Calculated properties

r²SCAN run on tetragonal B1 Ba1 N3 Pb1 Sr1 (space group I4/mmm) (remark: doubtful: the cell and its end members may not have kept one structure) finished: alloy formation enthalpy from the P4/mmm parent compounds Sr2BaBN3 and Pb2BaBN3 = -32.31 meV/atom
vdW-DF3-opt1 run on tetragonal B2 Ba2 N6 Pb1 Sr3 (space group I4mm) finished: alloy formation enthalpy from the P4/mmm parent compounds Sr2BaBN3 and Pb2BaBN3 = -34.38 meV/atom